Computed values

[r2SCAN meta-GGA] CoCrIr2 in Pmm2: small-sphere absorption in water over the 400–700 nm range = 8.1 μm²/μm³, small-sphere absorption in water over the 700–1350 nm range = 3.0 μm²/μm³
[r2SCAN+rVV10] La5As4Se in Immm: small-sphere absorption in water over the 400–700 nm range = 9.9 μm²/μm³, small-sphere absorption in water over the 700–1350 nm range = 2.8 μm²/μm³
[r2SCAN meta-GGA] Rh2SbSc in P4/mmm: small-sphere absorption in water over the 400–700 nm range = 15 μm²/μm³, small-sphere absorption in water over the 700–1350 nm range = 6.5 μm²/μm³
[r2SCAN meta-GGA] GaIrRhTa in I-4m2: small-sphere absorption in water over the 400–700 nm range = 7.6 μm²/μm³, small-sphere absorption in water over the 700–1350 nm range = 3.3 μm²/μm³
[r2SCAN meta-GGA] BaY4Al5 in P4/mmm: small-sphere absorption in water over the 400–700 nm range = 14 μm²/μm³, small-sphere absorption in water over the 700–1350 nm range = 3.7 μm²/μm³
[r2SCAN meta-GGA] Ag2CuZn in P4mm: small-sphere absorption in water over the 400–700 nm range = 35 μm²/μm³, small-sphere absorption in water over the 700–1350 nm range = 1.1 μm²/μm³
[r2SCAN meta-GGA] CuLuSn in P63/mmc: small-sphere absorption in water over the 400–700 nm range = 19 μm²/μm³, small-sphere absorption in water over the 700–1350 nm range = 4.9 μm²/μm³
[r2SCAN meta-GGA] Ca3In3NiSn2 in P-62m: small-sphere absorption in water over the 400–700 nm range = 16 μm²/μm³, small-sphere absorption in water over the 700–1350 nm range = 4.1 μm²/μm³
[r2SCAN meta-GGA] Al7GaLa2 in P-4m2: small-sphere absorption in water over the 400–700 nm range = 10 μm²/μm³, small-sphere absorption in water over the 700–1350 nm range = 4.1 μm²/μm³
[r2SCAN meta-GGA] AgAl3Y2 in Fmmm: small-sphere absorption in water over the 400–700 nm range = 18 μm²/μm³, small-sphere absorption in water over the 700–1350 nm range = 6.6 μm²/μm³
[r2SCAN meta-GGA] Au2Mg3Pd3 in Pmmm: small-sphere absorption in water over the 400–700 nm range = 22 μm²/μm³, small-sphere absorption in water over the 700–1350 nm range = 3.9 μm²/μm³
[r2SCAN meta-GGA] PtSi3Sr in I4mm: small-sphere absorption in water over the 400–700 nm range = 16 μm²/μm³, small-sphere absorption in water over the 700–1350 nm range = 5.3 μm²/μm³